First-principles data

hexagonal AlSe (#187), sulfur incorporated on the selenium sublattice (site 2 of 2), substituted fraction x = 1/16 by DFT-LDA (remark: doubtful: it includes the strain energy of another functional's geometry) => substitution energy -0.5 eV
cubic In4CN3 (#221), arsenic incorporated on the carbon sublattice, substituted fraction x = 1/4 by PBE+D3 (remark: doubtful: it includes the strain energy of another functional's geometry) => substitution energy -1.1 eV
tetragonal CuO (#131), nitrogen incorporated on the oxygen sublattice, substituted fraction x = 1/16 by WC (remark: doubtful: it includes the strain energy of another functional's geometry) => substitution energy 2.2 eV
monoclinic In2SrBaO5 (#9), lead incorporated on the barium sublattice, substituted fraction x = 1/4 by r2SCAN+rVV10+SOC (remark: doubtful: it includes the strain energy of another functional's geometry) => substitution energy 4.5 eV
orthorhombic ordered In0.2Al0.8As0.8Sb0.2 (#44), gallium incorporated on the aluminum sublattice (site 2 of 4), substituted fraction x = 1/12 by PET-OMAD-S (machine-learned potential) => substitution energy 0.1 eV
trigonal Sc2Ge2Te5 (#164), antimony incorporated on the tellurium sublattice (next to 6 Ge), substituted fraction x = 1/20 by PET-OMat-S (machine-learned potential) (remark: doubtful: it includes the strain energy of another functional's geometry) => substitution energy 0.2 eV
trigonal NiPd5 (#164), gold incorporated on the palladium sublattice (site 1 of 3), substituted fraction x = 1/20 by DFT (PBE) => substitution energy -0.1 eV
tetragonal ordered Hf0.5Zr0.5SiO4 (#119), germanium incorporated on the silicon sublattice (site 1 of 2), substituted fraction x = 1/6 by DFT-LDA (remark: doubtful: it includes the strain energy of another functional's geometry) => substitution energy 3.8 eV
MoN (P63/mmc), W substituting for Mo (site 1 of 2), 1 in 16 by PET-OMat-S (machine-learned potential) => substitution energy 0.2 eV
monoclinic Ga6N5P (#8), carbon incorporated on the nitrogen sublattice (site 3 of 5), substituted fraction x = 1/10 by DFT (PBEsol) (remark: doubtful) => substitution energy 2.1 eV
tetragonal ordered Ba0.5Ca0.5NbO3 (#99), strontium incorporated on the calcium sublattice, substituted fraction x = 1/4 by DFT (PBE) => substitution energy -0.4 eV
layered hexagonal AlN, oxygen incorporated on the nitrogen sublattice, substituted fraction x = 1/24 by SCAN (remark: doubtful: it includes the strain energy of another functional's geometry) => substitution energy 0.7 eV
BC8 Si, substitutional arsenic, substituted fraction x = 1/32 by DFT-LDA (remark: doubtful: it includes the strain energy of another functional's geometry) => substitution energy 0.2 eV
wurtzite LiBr (#186), copper incorporated on the lithium sublattice, substituted fraction x = 1/18 by PET-OMAD-S (machine-learned potential) => substitution energy 2.7 eV
rhombohedral ordered Mg0.5Zn0.5Sn0.5Ge0.5O3 (#146), aluminum incorporated on the zinc sublattice, substituted fraction x = 1/4 by r2SCAN+rVV10 => substitution energy -1.5 eV
orthorhombic WThB4 (#65), manganese incorporated on the tungsten sublattice, substituted fraction x = 1/4 by PET-OMat-S (machine-learned potential) => substitution energy -0.1 eV
hexagonal CdS, arsenic incorporated on the sulfur sublattice, substituted fraction x = 1/24 by DFT-LDA (remark: doubtful: it includes the strain energy of another functional's geometry) => substitution energy 2.5 eV
hexagonal In5Ta6 (#194), silver incorporated on the indium sublattice (next to 9 Ta), substituted fraction x = 1/20 by r2SCAN+rVV10 (remark: doubtful: it includes the strain energy of another functional's geometry) => substitution energy 1.3 eV
tetragonal ZrOS (#129), scandium incorporated on the zirconium sublattice, substituted fraction x = 1/8 by PET-MAD-S 1.6 (machine-learned potential) => substitution energy 0.6 eV
rhombohedral PbSiGe2 (#160), tin incorporated on the lead sublattice, substituted fraction x = 1/7 by DFT (PBEsol) => substitution energy -0.6 eV
tetragonal Ge2CO2 (#119), chlorine incorporated on the oxygen sublattice, -0.5% biaxial strain in the (001) plane (indexed on the ordered cell), 1 in 10 by SevenNet-l3i5+D3(BJ) (machine-learned potential) => substitution energy 1.7 eV
Si2CGe (R3m), Al substituting for Si (3-fold site), 1 in 14 by DFT (PBE) (remark: doubtful) => substitution energy -1.7 eV
monoclinic Zn4Mg2S3Te3 (#8), indium incorporated on the zinc sublattice (next to 1 S and 3 Te), substituted fraction x = 1/12 by PET-MAD-S 1.6 (machine-learned potential) => substitution energy 0.9 eV
tetragonal ordered Be4CuMg0.5Cd0.5 (#115), nickel incorporated on the copper sublattice, substituted fraction x = 1/8 by SevenNet-0 (machine-learned potential) => substitution energy -0.6 eV
Sc2InGaN4 (P21/m), Pb substituting for Ga, 1 in 4 by DFT-LDA (remark: doubtful: it includes the strain energy of another functional's geometry) => substitution energy 3.3 eV
orthorhombic MgKAs (#59), silver incorporated on the magnesium sublattice, -3% biaxial strain in the (100) plane (indexed on the ordered cell), 1 in 8 by DFT (PBE) => substitution energy 1.7 eV
GeSi3 (Pmc21), Sb substituting for Ge, 1 in 8 by PET-OMat-S (machine-learned potential) => substitution energy 0.8 eV
Cr2O3 (R-3c), P substituting for O, 1 in 24 by DFT (PBEsol) => substitution energy 6.1 eV
trigonal ordered W0.5Mo0.5C (#164), oxygen incorporated on the carbon sublattice, substituted fraction x = 1/18 by DFT-LDA => substitution energy -3.1 eV
YSc2N3 (P-3m1), Ge substituting for N (next to 3 Sc and 3 Y), 1 in 12 by DFT-LDA (remark: doubtful: it includes the strain energy of another functional's geometry) => substitution energy 6.7 eV
Be4HfTi3Si4 (P2/m), Ta substituting for Ti (site 3 of 3), 1 in 6 by PET-OMAD-S (machine-learned potential) => substitution energy 0.5 eV
rhombohedral AlGaNAs (#160), silicon incorporated on the gallium sublattice, substituted fraction x = 1/7 by DFT (PBE) (remark: doubtful) => substitution energy -0.1 eV